Calculated properties

crystal & system & theory & remark & result \\
\hline
Ga dangling bond with two As and one O back-bond near the Al$_2$O$_3$/Ga-terminated GaAs(001) interface & 0.5 Å into the GaAs from interface 2, the lower cation-terminated (001) face of GaAs against Al2O3, total charge 0, reaction: Ga• + H2 → Ga-H + H & HSE06 + transition-state theory with a kT/h prefactor & one path at one site in one model; the released atom ends up bonded, not free; not checked against measurements & log10 of the ZPE-corrected forward rate constant in s⁻¹ at 125 °C 6.4; log10 of the ZPE-corrected forward rate constant in s⁻¹ at 400 °C 9.3; log10(k$_{rev}$/s⁻¹) with zero-point energy correction at 125 °C 7.1; log10(k$_{rev}$/s⁻¹) with zero-point energy correction at 400 °C 9.7 \\
the reaction MoI* → Mo* + I* on Si-terminated Mo3Si(110) & - & harmonic transition-state theory on r²SCAN+rVV10//rev-vdW-DF2 & the same calculation in rev-vdW-DF2 missed its lab check on barriers & base-10 logarithm of the forward reaction rate constant in s⁻¹ at 200 °C 2.3; base-10 logarithm of the forward reaction rate constant in s⁻¹ at 300 °C 4.0; base-10 logarithm of the forward reaction rate constant in s⁻¹ at 400 °C 5.3; log10 of the reverse rate coefficient in s⁻¹ per surface site at 300 °C, for unit coverages of the reacting species 11.1 \\
NiCl$_2$(10$\bar{1}$4) with a single extra NiCl$_2$ formula unit & reaction Ni* + 2 Cl* + Hhfac(g) → NiCl(hfac)(g) + HCl(g) at the added Ni atom (originally bonded to 4 Cl), 1.44 nm² slab cell & RPBE//r²SCAN+rVV10 & r2SCAN+rVV10 missed its lab check on which materials etch; its electronic state is in doubt & overall reaction energy per atom removed 0.25 eV \\
Si-doped polar orthorhombic HfO$_2$ (Pca2₁) with Si on 6.25% of cation sites & ε = -1% (biaxial), (111) film, Hf$_{30}$Si$_2$O$_{64}$ SQS supercell, uniform P reversal, spacer and polar layers trading places & DFT-r2SCAN & not checked against measurements & relative energy of the reversed state (initial state = 0, dopants not redistributed) 0.0 meV per formula unit; spontaneous polarization P$_s$ (half the switched charge along c) 36.1 μC/cm2 \\
H2S adsorbed on TiN(111), with a full layer of F in the places of the next N & coverage 1.08 per nm², intact & r²SCAN+rVV10 & an idealized termination & surface deformation energy 0.00 eV; energy cost of distorting the adsorbate from its free geometry to its adsorbed geometry 0.00 eV; interaction term of the adsorption energy, with adsorbate and surface in their deformed geometries -0.16 eV; non-local dispersion part of the adsorption energy -0.11 eV; change in zero-point energy upon adsorption 0.03 eV; maximum harmonic frequency of the adsorbate 2709 1/cm \\
a-InGaZnO$_4$ at a low density of 5.53 g/cm³ & O atom (bonded to 1 In, 1 Ga and 2 Zn; 3.87 Å from the defect) at interstitial H (charge -1; as H on metal; nearest metals Ga at 1.7 Å, Ga at 2.0 Å, Zn at 2.9 Å, Ga at 2.9 Å and Ga at 3.4 Å) & HSE06 on r²SCAN geometries & such values missed their lab check; a learned potential made the glass; usually not the lowest form at this charge; includes a lasting rearrangement of the glass & ¹⁷O C_Q -1.78 MHz \\
surface decomposition of SiCl$_3$F* to SiCl$_3$* + F* on the Si termination of NbSi$_2$(10$\bar{1}$2) & - & r²SCAN+rVV10//rev-vdW-DF2 & the same calculation in rev-vdW-DF2 missed its lab check; the saddle is mainly another motion than the bond's breaking & forward barrier E$_a$,fwd, referenced to the adsorbed reactant 0.66 eV; saddle-point energy with respect to the gaseous reactant 0.27 eV \\
gaseous Mo(C2H4)(CO)3⁺ & doublet, cation of: tricarbonyl(ethylene)molybdenum & PBE0-D3(BJ)//ωB97X-D3(BJ) & - & electronic energy of the quartet relative to the doublet 0.33 eV \\
LaAlO$_3$ with an amorphous structure & reaction La-O + HF → La-F + H-O of one molecule with one La-O bond, single typical site, bond length 2.5 Å, first shell of target La: 6 O, of leaving O: 1 Al and 3 La, angles to the bond at O: 94°, 98°, 141° & r²SCAN+rVV10 & this method missed its lab check on reaction energies; a learned potential made the glass; other bonds change too; the search is unsure in glasses with a metal; the molecule falls apart with no barrier & reaction Gibbs energy at 25 °C and 1 bar partial pressure of each gas -0.72 eV; reaction Gibbs energy at 400 °C and 1 bar partial pressure of each gas -0.14 eV; reaction Gibbs energy at 900 °C and 1 bar partial pressure of each gas 0.59 eV \\
bare Ir(111) slab & Si atom (in Cl3Si; bonded to 3 Cl, and to Ir of the surface) of reacted SiCl4 (split into Cl3Si (on Ir) and Cl (on Ir)), adsorbed at an areal density of 0.98/nm² & r²SCAN on r²SCAN+rVV10 geometries & other products may be lower & ground-state q$_{Bader}$(Si) 2.46 e; Bader atomic charge q(Si) in the core-hole final state, hole charge counted 1.50 e; increase in the adsorbate's Bader electron population with the core hole (an overestimate of the charge transfer) 1.25 \\
decomposition of surface-bound CH$_3$C(CH$_3$)O to surface-bound CH$_3$CCH$_3$ and oxygen adatom on W(110) & - & r²SCAN+rVV10//rev-vdW-DF2 & not checked against measurements & reaction energy with each species adsorbed separately -1.50 eV \\
wurtzite Al$_{0.75}$Sc$_{0.25}$N alloyed with Ca and Zr at 2.08% and 2.08% of the cation sites, respectively & fully relaxed Al$_{34}$Sc$_{12}$ZrCaN$_{48}$ supercell, one special quasi-random structure & DFT-r2SCAN & - & v$_L$ along c at constant D 9.16 km s⁻¹ \\
polar orthorhombic (Pca21) ZrO2 & (111) film at 0% biaxial strain & r²SCAN+rVV10 & - & Zr effective coordination number 6.8; average bond distance of Zr to its bonded neighbors 2.147 angstrom; O effective coordination number 3.4; average bond distance of O to its bonded neighbors 2.145 angstrom \\
rearranged model of NH$_2$- and NH-bearing amorphous Si$_3$N$_4$ with HCl adsorbed at an areal density of 3.4 nm⁻² & removal of one surface atom as NH3(g), 1.16 nm² slab cell & rev-vdW-DF2//r²SCAN+rVV10 & not checked against measurements; a rebuilt layer, which a real surface needn't reach; an upper bound; one patch of a glass that a learned potential made & E$_{removal}$ (easiest site found, any ligands from the surface) 0.76 eV \\
reaction Ru(cyclo[C(C(CH3)2)CHCHC(CH3)CHCH])(tmm)* → Ru(tmm)* + cyclo[C(C(CH3)2)CHCHC(CH3)CHCH]* on Ru(0001) & tmm: trimethylenemethane & harmonic transition-state theory on rev-vdW-DF2 & this method missed its lab check on barriers & base-10 logarithm of the forward reaction rate constant in s⁻¹ at 200 °C 4.0; base-10 logarithm of the forward reaction rate constant in s⁻¹ at 300 °C 5.4; base-10 logarithm of the forward reaction rate constant in s⁻¹ at 400 °C 6.4; log10 of the reverse rate coefficient in s⁻¹ per surface site at 300 °C, for unit coverages of the reacting species 0.8 \\
CuF⁺ formation from gas-phase CuF$_2$ (e⁻ + CuF$_2$ → CuF⁺ + F + 2e⁻) & - & ωB97M-V//ωB97X-D3(BJ) & not checked against measurements & thermochemical reaction threshold ΔE(0 K) 14.11 eV \\